{"compound": "wurtzite cadmium sulfide", "space_group": "P6₃mc, no. 186", "system": "Sb replacing Cd", "method": "r2SCAN+rVV10 with HSE06 band edges + a hydrogenic model with r2SCAN's band mass", "(0/1+) defect level above the top of the valence band [eV]": 2.20, "(0/1+) defect level below the bottom of the conduction band [eV]": 0.03}
{"compound": "an extra Ga atom in organosilicate glass (SiCOH) with CH2 as a quarter of its bridges", "system": "mean over cells' lowest sites", "method": "DFT (r2SCAN)", "remark": "not checked against measurements; the glass is a bond-switching model; inside a band", "(1+/3+) defect level above the top of the valence band [eV]": -0.31}
{"compound": "AlSb (aluminum antimonide)", "space_group": "F4̄3m, no. 216", "system": "O interstitial defect", "method": "hybrid DFT (HSE06)", "remark": "a lower state may be missing; spin-orbit coupling matters here, and is left out; this method missed its lab check", "(2-/0) defect level above the top of the valence band [eV]": 0.66, "(2-/0) defect level below the bottom of the conduction band [eV]": 1.10}
{"compound": "ordered Ga₀.₁₂₅Al₀.₈₇₅N", "space_group": "Cm, no. 8", "system": "Ru replacing Al, atomically ordered alloy, substitution at the 4b Wyckoff site, 4 neighbouring N atoms, average site–N distance 1.89 Å", "method": "G0W0@r2SCAN + r2SCAN relaxation energies", "remark": "less sure for a partly filled d or f shell; the host's gap may be too narrow; not converged with the cell's size; not checked against measurements", "(1+/2+) defect level above the top of the valence band [eV]": 1.24, "(0/1+) defect level above the top of the valence band [eV]": 3.07}
{"compound": "α-quartz silica", "space_group": "P3₂21, no. 154", "system": "Ir replacing Si, total magnetic moment 1 μB for q = +2 and 0 μB for q = +1", "method": "hybrid DFT (HSE06)", "(1+/2+) defect level above the top of the valence band [eV]": 0.14, "(1+/2+) defect level below the bottom of the conduction band [eV]": 7.68}
{"compound": "C_S in free-standing monolayer 1T-ZrS₂", "method": "hybrid DFT (HSE06)", "remark": "one charge is never the lowest in HSE06 (negative U); such values missed their lab check", "(1+/2+) defect level above the top of the valence band [eV]": 0.94, "(1+/2+) defect level below the bottom of the conduction band [eV]": 1.11, "CTL (+2/+1) w.r.t. vacuum [eV]": -6.17, "(2-/1-) defect level above the top of the valence band [eV]": 1.08, "(2-/1-) defect level below the bottom of the conduction band [eV]": 0.97, "CTL (-1/-2) w.r.t. vacuum [eV]": -6.03}
{"compound": "adsorbed Al atom (Al_ad) on free-standing monolayer 1T-PtS₂", "method": "hybrid DFT (HSE06)", "remark": "the same atoms are lower as another defect; such values missed their lab check", "(0/1+) defect level above the top of the valence band [eV]": 1.31, "(0/1+) defect level below the bottom of the conduction band [eV]": 1.38, "CTL (+1/0) w.r.t. vacuum [eV]": -5.71, "(1-/0) defect level above the top of the valence band [eV]": 2.27, "(1-/0) defect level below the bottom of the conduction band [eV]": 0.42, "CTL (0/-1) w.r.t. vacuum [eV]": -4.75}
{"compound": "substitutional Fe on the W site next to Se vacancy in freestanding 2H-WSe₂ monolayer", "method": "dielectric-dependent range-separated hybrid r2SCAN", "remark": "such values missed their lab check", "(0/1+) defect level above the top of the valence band [eV]": 0.54, "(0/1+) defect level below the bottom of the conduction band [eV]": 2.03, "CTL (+1/0) w.r.t. vacuum [eV]": -5.22, "(1-/0) defect level above the top of the valence band [eV]": 1.45, "(1-/0) defect level below the bottom of the conduction band [eV]": 1.12, "CTL (0/-1) w.r.t. vacuum [eV]": -4.31}
{"compound": "vanadium on Mo's site in free-standing monolayer 2H-MoS2", "method": "r2SCAN+rVV10+SOC", "remark": "such values missed their lab check", "(0/1+) defect level above the top of the valence band [eV]": -0.26, "(0/1+) defect level below the bottom of the conduction band [eV]": 1.99, "CTL (+1/0) w.r.t. vacuum [eV]": -6.38, "(1-/0) defect level above the top of the valence band [eV]": 0.58, "(1-/0) defect level below the bottom of the conduction band [eV]": 1.15, "CTL (0/-1) w.r.t. vacuum [eV]": -5.55}
{"compound": "CaF2", "space_group": "Fm-3m", "system": "B on F's site", "method": "DD-RSH-CAM", "remark": "the host's gap may be too wide", "(1-/0) defect level above the top of the valence band [eV]": 9.80, "(1-/0) defect level below the bottom of the conduction band [eV]": 3.54, "(2-/1-) defect level above the top of the valence band [eV]": 11.91, "(2-/1-) defect level below the bottom of the conduction band [eV]": 1.43, "(4-/2-) defect level above the top of the valence band [eV]": 12.30, "(4-/2-) defect level below the bottom of the conduction band [eV]": 1.04}
{"compound": "zinc-blende SiGe", "space_group": "F-43m", "system": "Re on Si's site, an ordered alloy, net spin 1 μB at charge 0 and 0 μB at charge -1", "method": "DFT (r2SCAN)", "remark": "this method missed its lab check", "(1-/0) defect level above the top of the valence band [eV]": 0.24, "(1-/0) defect level below the bottom of the conduction band [eV]": 0.54}
{"compound": "Sb substitutional at the Sn site of freestanding single-layer SnO", "method": "r2SCAN+rVV10+SOC", "remark": "one charge is never the lowest in HSE06 (negative U); such values missed their lab check", "(0/1+) defect level above the top of the valence band [eV]": 2.15, "(0/1+) defect level below the bottom of the conduction band [eV]": 1.26, "CTL (+1/0) w.r.t. vacuum [eV]": -3.71, "(1-/0) defect level above the top of the valence band [eV]": 2.33, "(1-/0) defect level below the bottom of the conduction band [eV]": 1.07, "CTL (0/-1) w.r.t. vacuum [eV]": -3.53}
{"compound": "alpha-gallium nitride", "system": "P replacing N, total magnetic moment 1 μB for q = +1 and 0 μB for q = 0", "method": "DD-r2SCAN", "(0/1+) defect level above the top of the valence band [eV]": 0.36, "(0/1+) defect level below the bottom of the conduction band [eV]": 3.33}
{"compound": "α-alumina", "system": "Sb replacing Al, ground-state configuration in each charge state", "method": "DD-r2SCAN", "remark": "not checked against measurements", "(1-/0) defect level above the top of the valence band [eV]": 7.99, "shift per unit pressure of the (0/-1) defect level measured from the valence band edge, ET − EV [meV/GPa]": 26, "d(EC − ET)/dp, 0/-1 level [meV/GPa]": 24}
{"compound": "intralayer H interstitial in free-standing monolayer 2H-MoSe₂", "method": "dielectric-dependent range-separated hybrid r2SCAN", "remark": "such values missed their lab check", "(0/1+) defect level above the top of the valence band [eV]": 1.49, "(0/1+) defect level below the bottom of the conduction band [eV]": 0.94, "CTL (+1/0) w.r.t. vacuum [eV]": -4.49, "(1-/0) defect level above the top of the valence band [eV]": 2.27, "(1-/0) defect level below the bottom of the conduction band [eV]": 0.17, "CTL (0/-1) w.r.t. vacuum [eV]": -3.72}
{"compound": "ZrSiO₄ (zirconium silicate)", "space_group": "I4₁/amd, no. 141", "system": "O-site vacancy next to a H interstitial defect, ground-state configuration in each charge state", "method": "hybrid DFT (HSE06)", "remark": "not checked against measurements", "(2-/1-) defect level above the top of the valence band [eV]": 5.59, "shift per unit pressure of the (-1/-2) defect level measured from the valence band edge, ET − EV [meV/GPa]": 25, "d(EC − ET)/dp, -1/-2 level [meV/GPa]": 2}
{"compound": "zincite (zinc oxide)", "system": "Zn-site vacancy, ground-state configuration in each charge state", "method": "hybrid DFT (HSE06)", "remark": "not checked against measurements", "(2-/1-) defect level above the top of the valence band [eV]": 1.14, "shift per unit pressure of the (-1/-2) defect level measured from the valence band edge, ET − EV [meV/GPa]": -4, "d(EC − ET)/dp, -1/-2 level [meV/GPa]": 21}
{"compound": "nitrogen substituting for oxygen in amorphous indium gallium zinc oxide (In:Ga:Zn = 2:1:2)", "system": "at an O site with original bond lengths of 1.78 and 1.91 Å (Ga–O) and 2.15 Å (In–O)", "method": "hybrid DFT (HSE06)", "remark": "a learned potential made the glass; not checked against measurements, and a related check on crystals missed; one site in one model", "(1-/1+) defect level above the top of the valence band [eV]": 1.97}
{"compound": "InSe (monolayer, free-standing), defect: V_Se", "method": "hybrid DFT (HSE06)", "remark": "a charge is only barely stable; such values missed their lab check", "(1+/2+) defect level above the top of the valence band [eV]": 0.10, "(1+/2+) defect level below the bottom of the conduction band [eV]": 2.17, "CTL (+2/+1) w.r.t. vacuum [eV]": -6.34, "(1-/0) defect level above the top of the valence band [eV]": 2.19, "(1-/0) defect level below the bottom of the conduction band [eV]": 0.07, "CTL (0/-1) w.r.t. vacuum [eV]": -4.24}
{"compound": "interstitial Ru atom in amorphous hydrogenated silicon carbonitride, a-SiCN:H, containing 39 at.% H", "system": "averaged over the lowest-energy site in each cell", "method": "DFT (r2SCAN)", "remark": "not checked against measurements; the glass is a bond-switching model", "(1+/2+) defect level above the top of the valence band [eV]": 0.56, "(0/1+) defect level above the top of the valence band [eV]": 0.93, "(1-/0) defect level above the top of the valence band [eV]": 2.65}
{"compound": "Cl-for-S substitution in a suspended 2H Janus WSSe monolayer", "method": "dielectric-dependent range-separated hybrid r2SCAN", "remark": "such values missed their lab check", "(0/1+) defect level above the top of the valence band [eV]": 1.78, "(0/1+) defect level below the bottom of the conduction band [eV]": 0.98, "CTL (+1/0) w.r.t. vacuum [eV]": -4.33, "(1-/0) defect level above the top of the valence band [eV]": 2.61, "(1-/0) defect level below the bottom of the conduction band [eV]": 0.15, "CTL (0/-1) w.r.t. vacuum [eV]": -3.51}
{"compound": "zinc-blende AlAs", "space_group": "F-43m", "system": "Ru on Al's site", "method": "DD-RSH-CAM", "remark": "less sure for a partly filled d or f shell", "(0/1+) defect level above the top of the valence band [eV]": 0.88, "(0/1+) defect level below the bottom of the conduction band [eV]": 1.36, "(1-/0) defect level above the top of the valence band [eV]": 1.48, "(1-/0) defect level below the bottom of the conduction band [eV]": 0.76}
{"compound": "rutile magnesium fluoride", "system": "Si replacing F", "method": "DD-RSH-CAM", "remark": "the host's gap may be too wide", "(0/1+) defect level above the top of the valence band [eV]": 10.54, "(0/1+) defect level below the bottom of the conduction band [eV]": 3.67, "(1-/0) defect level above the top of the valence band [eV]": 11.27, "(1-/0) defect level below the bottom of the conduction band [eV]": 2.93, "(2-/1-) defect level above the top of the valence band [eV]": 11.95, "(2-/1-) defect level below the bottom of the conduction band [eV]": 2.26}
{"compound": "4H-SiC", "space_group": "P63mc", "system": "interstitial C, net spin 0 μB at charge +2 and 1 μB at charge +1", "method": "hybrid DFT (HSE06)", "(1+/2+) defect level above the top of the valence band [eV]": 1.00, "(1+/2+) defect level below the bottom of the conduction band [eV]": 2.14}
{"compound": "beta-silicon nitride", "system": "S replacing N, N site surrounded by 3 Si atoms averaging 1.74 Å away, m_tot(q = -2) = 1 μB, m_tot(q = -3) = 0 μB, q = -2 not in its ground-state configuration", "method": "DD-r2SCAN", "remark": "it has rearranged away from the named sites; one charge is never the lowest (negative U)", "(3-/2-) defect level above the top of the valence band [eV]": 4.81, "(3-/2-) defect level below the bottom of the conduction band [eV]": 2.14}
{"compound": "monoclinic zirconia", "system": "Co interstitial defect", "method": "hybrid DFT (HSE06)", "remark": "a lower state may be missing; less sure for a partly filled d or f shell; the host's gap may be too narrow; this method missed its lab check", "(2+/3+) defect level above the top of the valence band [eV]": 1.26, "(2+/3+) defect level below the bottom of the conduction band [eV]": 4.01, "(1+/2+) defect level above the top of the valence band [eV]": 3.10, "(1+/2+) defect level below the bottom of the conduction band [eV]": 2.17, "(0/1+) defect level above the top of the valence band [eV]": 4.43, "(0/1+) defect level below the bottom of the conduction band [eV]": 0.84}
{"compound": "W on an inner site of N in free-standing monolayer WSi2N4", "method": "r2SCAN+rVV10+SOC", "remark": "such values missed their lab check", "(2-/1-) defect level above the top of the valence band [eV]": 2.81, "(2-/1-) defect level below the bottom of the conduction band [eV]": -0.58, "CTL (-1/-2) w.r.t. vacuum [eV]": -2.40}
{"compound": "adsorbed Ti atom (Ti_ad) on free-standing monolayer 1T-HfS₂", "method": "r2SCAN+rVV10+SOC", "remark": "such values missed their lab check", "(1+/2+) defect level above the top of the valence band [eV]": 0.42, "(1+/2+) defect level below the bottom of the conduction band [eV]": 1.15, "CTL (+2/+1) w.r.t. vacuum [eV]": -6.22, "(0/1+) defect level above the top of the valence band [eV]": 1.22, "(0/1+) defect level below the bottom of the conduction band [eV]": 0.34, "CTL (+1/0) w.r.t. vacuum [eV]": -5.42}
{"compound": "ZnInGaO₄ (indium gallium zinc oxide)", "space_group": "R3m, no. 160", "system": "F replacing O, lattice site of multiplicity 3 and Wyckoff letter a, bonded to 1 Ga and 3 Zn, bond lengths averaging 1.98 Å", "method": "r2SCAN with HSE06 band edges + a hydrogenic model with r2SCAN's band mass", "remark": "the host's gap may be too narrow; this method missed its lab check", "(0/1+) defect level above the top of the valence band [eV]": 3.00, "(0/1+) defect level below the bottom of the conduction band [eV]": 0.03}
{"compound": "2H-WS2", "space_group": "P63/mmc", "system": "Ir on W's site", "method": "DD-RSH-CAM", "remark": "spin-orbit coupling matters here, and is left out; less sure for a partly filled d or f shell", "(0/1+) defect level above the top of the valence band [eV]": 0.29, "(0/1+) defect level below the bottom of the conduction band [eV]": 1.33, "(1-/0) defect level above the top of the valence band [eV]": 0.75, "(1-/0) defect level below the bottom of the conduction band [eV]": 0.86}
{"compound": "germanium substituting for selenium in a free-standing black-phosphorus-like puckered GeSe monolayer", "method": "rev-vdW-DF2", "remark": "an unsure charge correction; its spin or shape changed in this method; such values missed their lab check", "(2-/1-) defect level above the top of the valence band [eV]": 1.15, "(2-/1-) defect level below the bottom of the conduction band [eV]": 0.03, "CTL (-1/-2) w.r.t. vacuum [eV]": -3.56}
{"compound": "zinc blende gallium phosphide", "space_group": "F4̄3m, no. 216", "system": "H interstitial defect", "method": "hybrid DFT (HSE06)", "(1-/1+) defect level above the top of the valence band [eV]": 1.29, "(1-/1+) defect level below the bottom of the conduction band [eV]": 0.97}